Calculated properties

Crystal, Symmetry, System, Functional, Remark, Result
ZrTiPd2Sn2, "P-4m2, no. 115", -, GGA-PBE, -, direction-averaged hole mass mh (harmonic mean) 0.771 m_e; shear modulus (VRH average) 51.34 GPa; Hill-averaged Young's modulus 134.5 GPa; elastic stiffness coefficient c11 192.8 GPa; elastic stiffness coefficient c12 71.38 GPa
Mo2CoS4, "C2/m, no. 12", -, revPBE, -, D(E) averaged from about 0.2 eV below to about 0.2 eV above EF 0.484 states/eV per atom
MgZnF4, "P-42_1m, no. 113", -, SevenNet-0+D3(BJ) (machine-learned potential), -, ΔHf -2.91 eV atom⁻¹
CaZnPt3O8, "R3m, no. 160", -, GGA-PBE, -, electron effective mass m* 1.21 m_e
CaSrTi2O6, P4mm, -, MACE-MPA-0 (machine-learned potential), -, volume per atom 12.2 Å³ per atom
NdFe10Si2, "Immm, no. 71", -, GGA-PBE, -, volume per atom 12.9 Å³ per atom
Rb2LiRhCl6, "P-3m1, no. 164", -, GGA-PBEsol, -, volume per atom 25.1 Å³ per atom
Mo4SSeTe6, Pm, +1% uniaxial strain along [010], r²SCAN+D3(BJ), -, "direction-averaged hole mass mh (harmonic mean) 1.275 m_e; energy relative to the unstrained structure 0.900 meV atom⁻¹; σ (uniaxial, tension positive) 1.298 GPa"
CsRbH2, "P4/mmm, no. 123", -, PET-OMAD-S (machine-learned potential), -, volume per atom 28.5 Å³ per atom
FeSe, Fm-3m, -, RPBE, not the ground state; doubtful: it includes the strain energy of another functional's geometry, ΔE (vs. P63/mmc phase) 136.0 meV atom⁻¹
MnFe4Co3, Pm, -1.5% uniaxial strain along [001], GGA-PBEsol, -, lattice parameter a 4.868 Å; cell length b 3.987 Å; unit-cell parameter c 4.799 Å; density 8.592 g/cm^3; mean distance to the closest neighbouring atom 2.396 Å; shortest bond length from Mn to its first coordination sphere 2.394 Å
EuMnSb2, I4/mmm, -, PET-OMat-S (machine-learned potential), not the ground state, ΔHf -0.48 eV atom⁻¹